DFT results

formula & space group & case & method & remark & energy relative to the ferromagnetic start [meV per Fe atom] \\
\hline
Fe₂Ga₂O₅ & P3̄m1 & spin-unpolarized & HSE & doubtful: it includes the strain energy of another functional's geometry & 1635 \\
Fe₃Si₄ & C2/m & antiferromagnetic order between adjacent (010) planes & LDA & doubtful: it includes the strain energy of another functional's geometry & 1.38 \\
MgFeCl₆ & R3̄ & antiferromagnetic order between adjacent (0001) planes & SOGGA & doubtful: it includes the strain energy of another functional's geometry & -0.72 \\